Simulation summary

antiperovskite Ba3SnO (Pm-3m, #221) | r2SCAN (remark: without LO-TO splitting) | top zone-centre optical mode 169 cm-1
vanadium digermanide (P6222, #180), cell parameters taken from TiGe2 | PBEsol (remark: without LO-TO splitting) | top zone-centre optical mode 239 cm-1